Calculated properties

a free-standing (011) film of 8 cation layers cut from polar orthorhombic (Pca21) ZrO2, polar axis c, with 1 H2O taken up on each face and 1 × (H⁺ taken off on the positive face and H⁺ added on the negative face) per 38 Å² cell
functional: r2SCAN+rVV10
remark: not checked against measurements
surface stress f_xx (x along the 5.27 Å cell edge, tensile > 0): -0.34 N/m
surface stress component perpendicular to the 5.27 Å axis (positive in tension): 1.96 N/m
magnitude of the shear component of the surface stress along the 5.27 Å axis: 0.21 N/m